DFT results

Sc2GaAlO6 [R3] was studied in PBEsol (remark: without LO-TO splitting), where its highest Γ-point phonon frequency equals 664 1/cm. MgCdTe2 [I-42d] was studied in PBEsol (remark: without LO-TO splitting), where its highest Γ-point phonon frequency equals 255 1/cm.